Formula	Symmetry	Theory	Remark	Result
titanium rhodium arsenide (TiRh₅As)	P4/mmm, tetragonal	DFT-r2SCAN	-	mean atoms-in-molecules (AIM) charge on Ti 1.59 e; mean atoms-in-molecules (AIM) charge on Rh -0.33 e; mean atoms-in-molecules (AIM) charge on As 0.07 e
Hf2Co	C2/m	DFT-r2SCAN	-	formation energy -0.19 eV atom⁻¹
rubidium lanthanum protactinium sulfide (Rb₃La₃PaS₈)	R-3m, rhombohedral	r2SCAN+rVV10	-	effective mass of electrons in the (001) plane 1.2 m0; electron effective mass along [001] 1.1 m0
Ba₅Rh₂ intermetallic	C2/c, monoclinic	DFT-r2SCAN	-	nearest-neighbour Ba–Rh distance 3.00 angstrom
Pb4FeSb3O13	R3m	DFT-HSE06	-	computed smallest direct band-gap energy E_g,dir 2.33 eV; computed band gap in the presence of spin-orbit coupling 2.18 eV
cerium copper tin sulfide (Ce₃CuSnS₇)	P6₃, hexagonal	DFT-r2SCAN	-	per-atom electron population of the occupied Ce(5d) states 1.7; per-atom electron population of the occupied Ce(4f) states 1.2; centroid of the occupied Ce 4f PDOS (E_VBM = 0) -0.24 eV; per-atom electron population of the occupied Cu(3d) states 9.7; centroid of the occupied Cu 3d PDOS (E_VBM = 0) -2.50 eV; per-atom electron population of the occupied Sn(5s) states 1.1
TiIrPdZn	I-4m2	DFT-r2SCAN	-	per-atom electron population of the occupied Ti(3d) states 2.9; titanium 3d band centre (filled states only, Fermi level at zero) -2.68 eV; per-atom electron population of the occupied Ir(5d) states 8.2; iridium 5d band centre (filled states only, Fermi level at zero) -3.02 eV; per-atom electron population of the occupied Pd(4d) states 9.3; palladium 4d band centre (filled states only, Fermi level at zero) -3.96 eV
thallium lanthanum dysprosium selenide (Tl₃La₂DySe₆)	C2/m, monoclinic	r2SCAN+rVV10	-	V/N 30.6 A^3/atom
K₂O₈P₂Pt	P-3, trigonal	r2SCAN + SOC	-	hole-band spin splitting 0.00 meV; valence-band spin-splitting coefficient α 0.00 eV Å; spin-splitting energy ΔE (CB) 0.00 meV; CB spin-splitting coefficient α 0.00 eV Å
magnesium rhodium aluminum boride (Mg₂Rh₅AlB₂)	P4/mbm, tetragonal	DFT-r2SCAN	-	elastic constant C11 323 GPa; elastic constant C12 136 GPa; elastic constant C13 112 GPa; elastic constant C33 411 GPa; elastic constant C44 93.1 GPa; elastic constant C66 103 GPa
Ca₂Pt₂Al₃Sn intermetallic	Cm, monoclinic	DFT-r2SCAN	-	shear elastic modulus 46.4 GPa; elastic modulus (E) 115 GPa; Poisson's ratio 0.24; ρ_calc 6.80 g/cm^3; bulk modulus 67.5 GPa; universal anisotropic index 0.67
Na₂ZrSi₄O₁₁·2H₂O	P2₁/c, monoclinic	DFT-r2SCAN	-	per-atom electron population of the occupied Zr(4d) states 1.7; centroid of the occupied Zr 4d PDOS (E_VBM = 0) -2.98 eV; per-atom electron population of the occupied H(1s) states 0.4; centroid of the occupied H 1s PDOS (E_VBM = 0) -6.41 eV; per-atom electron population of the occupied Si(3p) states 0.9; centroid of the occupied Si 3p PDOS (E_VBM = 0) -4.33 eV
pentlandite-type Co₈RhS₈	-	DFT-r2SCAN	metallic, and in good metals electrons carry most of the heat	Pugh's ratio B/G 1.64; longitudinal speed of sound 6.03 km/s; shear-wave speed c_s 3.50 km/s; average acoustic velocity 3.88 km/s; θ_Debye 480 K; theoretical minimum κ_L 1.2 W/(m·K)
AgCuIrF6	P42nm	DFT-r2SCAN	-	DOS at the Fermi level 0.40 per eV per atom
AcHSe	P6₃/mmc, hexagonal	DFT-r2SCAN	-	VB1–VB2 splitting 0.00 eV
lanthanum cobalt ruthenium oxide (La₂CoRuO₆)	P2₁/c, monoclinic	r2SCAN+U	-	incompressibility 166 GPa
rubidium lithium neptunium sulfide (Rb₂LiNpS₄)	P2/m, monoclinic	r2SCAN+rVV10	-	zz component of the Li electric-field-gradient tensor in its principal axis system -0.045 ×10²¹ V/m²; EFG asymmetry parameter η at the Li site 0.64; magnitude of the Li quadrupole coupling constant 0.043 MHz; Li NQR frequency ν_NQR (highest line) 0.023 MHz
Sc2Ir4GaAl	P4/mmm	DFT-r2SCAN	-	V/N 14.9 A^3/atom
lanthanum gallium nitride (La₃GaN)	Pm-3m, cubic	r2SCAN+rVV10	-	nearest-neighbour La–N distance 2.52 angstrom; nearest-neighbour La–Ga distance 3.57 angstrom
rubidium silver technetium fluoride (RbAgTcF₆)	P-31c, trigonal	DFT-r2SCAN	-	formation energy -2.36 eV atom⁻¹
NaCo(CO3)(SO4)	P1	r2SCAN+U	-	per-atom electron population of the occupied O(2p) states 4.8; centroid of the occupied O 2p PDOS (E_VBM = 0) -3.39 eV
MgTe3O8	C2/c	DFT-r2SCAN	-	VB1–VB2 splitting 0.00 eV
Sc4Ru2PdGa	R-3m	DFT-r2SCAN	-	V/N 17.1 A^3/atom
sodium aluminum chromium fluoride (NaAlCrF₆)	Imma, orthorhombic	r2SCAN+U	-	magnetization M 0.44 Bohr magnetons per atom